Calculated properties

* Ni12P5 in No. 2, neutral P self-interstitial, supercell of 34 atoms: r²SCAN+rVV10 electronic DOS in a window of about ±0.4 eV centered on the Fermi energy 0.511 states/eV per atom
* SrBa3As in No. 166: vdW-DF-cx electronic DOS in a window of about ±0.4 eV centered on the Fermi energy 1.010 states/eV per atom
* 1T-zirconium ditelluride in No. 164, Ru atom occupying a Zr lattice site, 1/9 substitution: DFT-HSE06 electronic DOS in a window of about ±0.4 eV centered on the Fermi energy 0.233 states/eV per atom
* Pt2Pd7 in P-62m, neutral Pd-on-Pt antisite, 27-atom cell: HISS electronic DOS in a window of about ±0.4 eV centered on the Fermi energy 1.117 states/eV per atom
* VTiSi4 in No. 12, neutral vanadium-site vacancy, supercell of 36 atoms: DFT-HSE06 electronic DOS in a window of about ±0.4 eV centered on the Fermi energy 0.254 states/eV per atom
* AuPd6Ba2B in No. 166, neutral B-site vacancy, supercell of 40 atoms: DFT-r2SCAN electronic DOS in a window of about ±0.4 eV centered on the Fermi energy 0.346 states/eV per atom
* Pt2Nb in No. 71, Ga atom occupying a Pt lattice site, 1/18 substitution: r²SCAN+SOC electronic DOS in a window of about ±0.4 eV centered on the Fermi energy 0.514 states/eV per atom
* SnAg3Se3 in No. 148: DFT-HSE06 (remark: doubtful: the cell's symmetry or starting geometry may have kept it from a lower structure) electronic DOS in a window of about ±0.4 eV centered on the Fermi energy 0.274 states/eV per atom
* CuGeAsS in No. 160: DFT-PBEsol electronic DOS in a window of about ±0.4 eV centered on the Fermi energy 0.120 states/eV per atom
* Al3InAu4Ca2 in No. 115: DFT-r2SCAN electronic DOS in a window of about ±0.4 eV centered on the Fermi energy 0.388 states/eV per atom
* Hf3N in No. 182: HISS electronic DOS in a window of about ±0.4 eV centered on the Fermi energy 0.240 states/eV per atom
* Ti2MoCu in Fm-3m, neutral Cu vacancy, 32-atom cell: N12 electronic DOS in a window of about ±0.4 eV centered on the Fermi energy 0.854 states/eV per atom